r2SCAN molecular dynamics gives the recoil ejection of O from the surface of rearranged form of bare monoclinic HfO2(001) (1.06 nm² slab at 0 K, outermost O with 2 bonds to substrate Hf, launched at 10.43 eV along the outward normal, single run) a highest force resisting the escape of O from the surface of 6.44 eV/Å, an O rise at F_max of 0.89 Å, an angle between the flight direction and the surface normal as the O comes clear of 21 °, a lateral KE of the ejected O as it comes clear of 0.09 eV, a total kinetic energy of the slab atoms at the moment the O comes clear of 0.16 eV and a maximum atomic displacement in the slab as the O atom clears the surface of 0.20 Å.

r2SCAN molecular dynamics gives the recoil ejection of O from the surface of α-cristobalite SiO2(101) with 4.9 × 10¹⁴ Cl atoms/cm² (O atom 1.87 Å below the topmost atom, with 2 O-Si bonds to the surface, 11.28 eV recoil along the outward surface normal, 1.63 nm² cell, 0 K, single trajectory) a highest force resisting the escape of O from the surface of 8.10 eV/Å, an O rise at F_max of 1.06 Å, an angle between the flight direction and the surface normal as the O comes clear of 31 °, a lateral KE of the ejected O as it comes clear of 0.11 eV, a total kinetic energy of the slab atoms at the moment the O comes clear of 1.49 eV and a maximum atomic displacement in the slab as the O atom clears the surface of 0.82 Å.

r2SCAN molecular dynamics gives the recoil ejection of O from the surface of clean m-ZrO2(-111) (1.33 nm² slab at 0 K, outermost O with 2 bonds to substrate Zr, launched at 10.6 eV along the outward normal, single run) a highest force resisting the escape of O from the surface of 5.80 eV/Å, an O rise at F_max of 0.80 Å, an angle between the flight direction and the surface normal as the O comes clear of 28 °, a lateral KE of the ejected O as it comes clear of 0.30 eV, a total kinetic energy of the slab atoms at the moment the O comes clear of 0.35 eV and a maximum atomic displacement in the slab as the O atom clears the surface of 0.25 Å.